First-principles data

According to r2SCAN-L, Ni1 Si1 Ta1 (space group R-3m, rhombohedral) has a density of states within about 0.4 eV of the Fermi energy of 0.538 states/eV per atom.
According to r²SCAN, the V_{Au}^{0} defect in Au2 La3 Rh7 (space group C2/m, monoclinic) (calculated in a cell of 36 atoms) has a density of states within about 0.4 eV of the Fermi energy of 0.772 states/eV per atom.
At the HSE06 level, the Sn_{Nb} defect (site 1 of 4) in ordered Ta0.5Nb0.5N (space group P3m1, trigonal) (doped with 25% tin) shows a density of states within about 0.4 eV of the Fermi energy of 0.283 states/eV per atom.
According to GGA-PBEsol, Al1 Ga1 Mg6 Pd2 (space group Pmm2, orthorhombic) has a density of states within about 0.4 eV of the Fermi energy of 0.362 states/eV per atom.
At the BEEF-vdW level, Ge2 Mo1 Zr2 (space group P4/mbm, tetragonal) shows a density of states within about 0.4 eV of the Fermi energy of 0.397 states/eV per atom.
At the r²SCAN level, the V_{Y}^{0} defect in Fe1 Si1 Y1 (space group P4/nmm, tetragonal) (calculated in a cell of 24 atoms) shows a density of states within about 0.4 eV of the Fermi energy of 0.745 states/eV per atom.
At the HSE06 level, Fe6Co2PtNi (space group P4mm) shows a density of states within about 0.4 eV of the Fermi energy of 0.285 states/eV per atom, a spin polarization near the Fermi level of -24.77 % and a maximum atom-resolved spin moment of 3.503 μ_B.
At the r²SCAN level, Hf8AlGa3N4 (space group R-3m) shows a density of states within about 0.4 eV of the Fermi energy of 0.320 states/eV per atom and an energy of mixing ΔE_mix (reference states: Hf2GaN and Hf2AlN, both in space group R-3m) of 4.258 meV per atom.